Calculated properties

cubic perovskite SrSiO3, Li at the Sr position (Li_Sr) / r²SCAN with HSE06 band edges (remark: further charges may be stable) / PL FWHM (300 K, electron capture, initial charge 0) 0.69 eV
orthorhombic ordered Ga0.2Al0.8P (Imm2), P vacancy (V_P), site 2b, x/a = 0, y/b = 0.5, z/c = 0.75 / r²SCAN with HSE06 band edges (remark: further charges may be stable) / emission FWHM at 300 K for hole capture in charge state -1 0.38 eV